First-principles data

* hexagonal Re5CN in P-6m2: r2SCAN heat of formation -0.1 eV per atom